First-principles data

cubic TlBr(110) grown on cubic Si(110) by r²SCAN+rVV10 → interfacial work of separation 0.856 J m⁻², shortest nearest-neighbour distance across the interface 2.41 angstrom, interface dipole Δ -1.09 eV
Ni(001) on Ga2O3(010) (β-gallia structure) by r²SCAN+rVV10 (remark: this method failed a lab check: a work of adhesion's change between two substrates) → interfacial work of separation 2.52 J m⁻², interfacial work of adhesion (bounded above by 2γ of the metal) 2.52 J m⁻², wetting angle θ 97.8 degrees
cubic SrO(100) grown on orthorhombic Bi2TeO6(010) by r²SCAN+rVV10 → interfacial work of separation 1.55 J m⁻², shortest nearest-neighbour distance across the interface 2.23 angstrom, interface dipole Δ -2.87 eV
cubic NaBr(100) grown on orthorhombic InBr(010) by r²SCAN+rVV10 → interfacial work of separation 0.199 J m⁻², shortest nearest-neighbour distance across the interface 3.44 angstrom, interface dipole Δ -0.119 eV